DFT results

ωB97M-V//ωB97X-D3(BJ) predicts that the gas-phase dissociation GaCl2(NMe3) → GaCl2 + NMe3 (remark: not checked against measurements) has a 0 K bond dissociation energy of 1.21 eV. DFT-r2SCAN predicts that titanium disilicide (#70) (C54-type structure, setting with b < a < c, [011] tensile loading, remaining stresses relaxed to zero) has a volume change at 1% tensile strain of 0.6 %, a volume change at 2.5% tensile strain of 1.6 %, a volume change at 5% tensile strain of 3.2 %, a volume change at 7.5% tensile strain of 4.7 % and a volume change at 10% tensile strain of 6.4 %.